According to HSE06@PBE, tetragonal Ba<sub>3</sub>HfSn<sub>2</sub>O<sub>9</sub> (P4/mmm) (+1% uniaxial strain parallel to [110]) has a computed VBM–CBM gap of 3.21 eV.

According to HSE06@PBE, Ga-jadeite (NaGaSi<sub>2</sub>O<sub>6</sub>) (+0.75% uniaxial strain parallel to [100]) has a computed VBM–CBM gap of 5.91 eV.